Simulation summary

- initially bare Al(111), then modified (added H: 3.6 per nm²), recoil ejection of AlH from the surface, kick along the outward normal to the group AlH as a whole, which has 6 Al-Al bonds to the surface and whose Al lies 1.61 Å below the highest atom, 0.83 nm² cell at 0 K, one trajectory after a recoil of 3.645 eV: r²SCAN molecular dynamics local moment μ(AlH) (within atomic spheres, t = 10.19 fs) 0.00 μ_B, local moment μ(AlH) (within atomic spheres, t = 21.2 fs) 0.00 μ_B, local moment μ(AlH) (within atomic spheres, t = 33.24 fs) 0.00 μ_B, local moment μ(AlH) (within atomic spheres, t = 46.35 fs) 0.00 μ_B, local moment μ(AlH) (within atomic spheres, t = 61.75 fs) 0.00 μ_B, local moment μ(AlH) (within atomic spheres, t = 85.95 fs) 0.00 μ_B